DFT results

NbMn4Cd (F-43m, No. 216) by HSE06 hybrid DFT → calculated band gap Eg 0.0 eV